Simulation summary

Compound & Symmetry & Functional & Energy separation between the two highest valence bands [eV] \\
\hline
C₁₅H₁₀ClNO & P1̄, no. 2 & r2SCAN+rVV10 & 0.07 \\